{"compound": "Sc2S2Te", "space_group": "#71", "method": "EV93", "electron effective mass m* [mₑ]": 0.86}
{"compound": "Cu3AuS2", "space_group": "#155", "method": "HSE12s", "electron effective mass m* [mₑ]": 0.65}
{"compound": "K4Ge4As2SbP", "space_group": "Cm", "method": "r2SCAN", "electron effective mass m* [mₑ]": 0.13}
{"compound": "C18H12N4", "space_group": "#2", "method": "r2SCAN+D3(BJ)", "electron effective mass m* [mₑ]": 1.36}
{"compound": "Co2V2O7", "space_group": "C2/c", "method": "HSE12s", "remark": "doubtful", "electron effective mass m* [mₑ]": 2.53}
{"compound": "Ag2SiO3", "space_group": "P212121", "system": "-1.6% uniaxial strain along [010]", "method": "r2SCAN", "electron effective mass m* [mₑ]": 0.51}
{"compound": "GaBN2", "space_group": "P3m1", "system": "+1% biaxial strain in the (0001) plane", "method": "PBEsol", "electron effective mass m* [mₑ]": 0.37}
{"compound": "NbI5", "space_group": "#2", "system": "pressure: 6 GPa", "method": "LDA", "remark": "doubtful: the gap is so narrow that the bands may be inverted", "electron effective mass m* [mₑ]": 1.27}
{"compound": "HfSnO4", "space_group": "P-4m2", "system": "at 9 GPa", "method": "MS2", "electron effective mass m* [mₑ]": 0.30}
{"compound": "MgGeO3 ilmenite", "system": "uniaxially strained by -1.5% along [1-100]", "method": "HSE06", "electron effective mass m* [mₑ]": 0.35}
{"compound": "SrGeF", "space_group": "#166", "method": "PBEsol+D3(BJ)", "electron effective mass m* [mₑ]": 0.07}
{"compound": "C2H6Cl5TaTe", "space_group": "#36", "system": "pressure: 4 GPa", "method": "LDA", "remark": "doubtful", "electron effective mass m* [mₑ]": 1.68}
{"compound": "C7H4F2Se", "space_group": "#11", "method": "HSE06+D3(BJ)", "remark": "doubtful", "electron effective mass m* [mₑ]": 1.70}
{"compound": "Tl2SnCl6", "space_group": "#225", "system": "+1.5% (001) biaxial strain, out-of-plane dimension fixed", "method": "LDA", "electron effective mass m* [mₑ]": 0.38}
{"compound": "CdI3", "space_group": "#5", "system": "(100) biaxial strain, ε = +2.4%", "method": "rev-vdW-DF2", "electron effective mass m* [mₑ]": 0.76}
{"compound": "In5As3S3", "space_group": "#25", "method": "PBEsol", "remark": "doubtful: the gap is so narrow that the bands may be inverted", "electron effective mass m* [mₑ]": 0.06}
{"compound": "C9H6AuClN3PS3", "space_group": "P-1", "system": "at 2 GPa", "method": "LDA", "remark": "doubtful", "electron effective mass m* [mₑ]": 3.80}
{"compound": "C2H16B9N", "space_group": "#4", "method": "rVV10", "remark": "doubtful", "electron effective mass m* [mₑ]": 2.00}
{"compound": "InPF6", "space_group": "#148", "method": "PBEsol", "electron effective mass m* [mₑ]": 0.70}
{"compound": "CsRbI2O6", "space_group": "#6", "method": "PBEsol", "electron effective mass m* [mₑ]": 0.54}
{"compound": "KRb2Ag3O6", "space_group": "#12", "method": "PBEsol", "electron effective mass m* [mₑ]": 0.70}
{"compound": "S2As2O9", "space_group": "#14", "system": "pressure: 1.5 GPa", "method": "HSE06+D3(BJ)", "remark": "doubtful: the result may have an error that comes from the set-up or the analysis", "electron effective mass m* [mₑ]": 1.64}
{"compound": "HfZrO4", "space_group": "P-4m2", "system": "+2.4% biaxial strain in the (001) plane, other dimensions held", "method": "AM05", "electron effective mass m* [mₑ]": 0.79}
{"compound": "Ge6SnSe8", "space_group": "#148", "system": "strained +2.4% in shear between [1-100] and [0001]", "method": "r2SCAN+rVV10", "electron effective mass m* [mₑ]": 0.68}